* TaNi (space group P4/nmm, No. 129), +1.5% biaxial strain in the (001) plane: HSE06 theoretical energy gap 0.00 eV
* LuCu4In (space group F-43m): BEEF-vdW theoretical energy gap 0.00 eV